| crystal | case | theory | remark | result |
|---|---|---|---|---|
| Si vacancy near the interface of Al₂O₃ on the (0001) face of 4H-SiC | Si face ((0001)) of 4H-SiC in contact with Al₂O₃, interface 1, 0.8 Å in on the 4H-SiC side, 3 C + 1 O neighbours bonded | TASK | one site in one model; the defect moves or rebonds away from this site; includes a wider rearrangement of the stack; not converged with the cell's size; the same calculation in HSE06 missed its lab check | disproportionation energy U_eff for 2 D^q → D^(q+1) + D^(q−1), q = -3 0.66 eV |
| an O vacancy near the interface of amorphous SiO2 on monolayer MoS2 | 6.5 Å into the amorphous SiO2 from interface 2, at a site bonded to 2 Si | HISS | one site in one model; a nearby site is lower; a lower state of another sort isn't counted; includes a wider rearrangement of the stack; not converged with the cell's size; the same calculation in HSE06 missed its lab check | disproportionation energy U_eff for 2 D^q → D^(q+1) + D^(q−1), q = +1 -3.04 eV |
| V_Ge near the GeO₂/Ge(001) interface | at a depth of 0.1 Å in amorphous GeO₂ from interface 2, with 1 Ge and 3 O nearest neighbors | TASK | one site in one model; the defect moves or rebonds away from this site; includes a wider rearrangement of the stack; the same calculation in HSE06 missed its lab check | disproportionation energy U_eff for 2 D^q → D^(q+1) + D^(q−1), q = -1 -1.73 eV |